First-principles data

When a Cl_{N} center in 2H-AlN (defect charge of +2) is calculated with DFT-r2SCAN (remark: such values missed their lab check, which had only other elements), the Al 2p core-electron binding energy shift ΔCEBE referenced to defect-free bulk (initial-state model, mean of 3 atoms at a distance of 2.3 Å from the defect centre) is 1.56 eV and the initial-state Al 2p core-level shift ΔEB with respect to the perfect crystal for the atom at 2.5 Å from the defect centre is 1.46 eV. When a nearest-neighbor Ge_{Al}–Si_{Al} pair in α-Al2O3 [R-3c, No. 167] (defect charge of -2) is calculated with DFT-r2SCAN (remark: such values missed their lab check, which had only other elements), the initial-state Al 2p core-level shift ΔEB with respect to the perfect crystal for the atom at 3.2 Å from the defect centre is -0.83 eV, the initial-state Al 2p core-level shift ΔEB with respect to the perfect crystal for the atom at 4.4 Å from the defect centre is -0.20 eV, the Al 2p core-electron binding energy shift ΔCEBE referenced to defect-free bulk (initial-state model, mean of 2 atoms at a distance of 4.6 Å from the defect centre) is -0.90 eV and the Al 2p core-electron binding energy shift ΔCEBE referenced to defect-free bulk (initial-state model, mean of 3 atoms at a distance of 5.0 Å from the defect centre) is -0.90 eV.